r²SCAN gives the gallium nitride(11-20) surface (R-3) a valence band maximum below the vacuum level of 5.71 eV. Experimentally, GaN (P63mc) has an ionisation energy of 7.5 eV (p-type; sum of electron affinity and band gap).

HSE predicts that SrLaAlGeO6 (F-43m) has an average volume per atom of 10.9 A^3/atom.

HSE predicts that Cu4TiTe2S2 (Fmm2) has an enthalpy of formation of -0.56 eV atom⁻¹.

r²SCAN predicts that MnP-type rhodium germanide has a shear elastic modulus of 66 GPa and a Young modulus of 175 GPa.

r²SCAN gives the AcAsSe(100) surface (Pnma) a surface energy σ of 0.60 J/m².

r²SCAN+rVV10 gives the RhSbSe(100) surface (P213) a surface energy σ of 1.23 J/m².

G0W0 from r²SCAN gives CaY2O4 (Pnma) a calculated electronic energy gap E_g in the G0W0 approximation of 6.14 eV.

r²SCAN+rVV10 predicts that AcSb (Fm-3m) has an enthalpy of formation of -1.50 eV atom⁻¹.

r²SCAN, under hydrostatic pressure predicts that Na2TlVO4 (I-42m) has a bulk modulus under hydrostatic pressure of 49 GPa.

HSE predicts that Y6SiTe7 (P-1) has a calculated bandgap energy of 0.52 eV.

r²SCAN+U gives Rb2Cu3O4 (C2/m) a shear elastic modulus of 20 GPa and a Young modulus of 54 GPa.

r²SCAN predicts that cadmium gallate (R-3m) has a magnetic moment per atom of 0.00 Bohr magnetons per atom.

GGA-PBEsol predicts that WIr (P2/m) has a magnetic moment per atom of 0.00 Bohr magnetons per atom.

HSE gives Ga5AlSb5As (P3m1) a calculated E_g (direct) of 0.54 eV and a calculated E_g (with SOC) of 0.29 eV.

r²SCAN predicts that rhodium monoboride (P-6m2) has a crystallographic density D_x of 9.10 g cm⁻³, an energy relative to competing phases of 153 meV atom⁻¹, an energy of cohesion of 6.10 eV atom⁻¹ and a density of states at the Fermi energy of 0.35 per eV per atom.

r²SCAN predicts that Yb2MgMnCo4Ni (Imma) has a magnetic moment per atom of 1.11 Bohr magnetons per atom.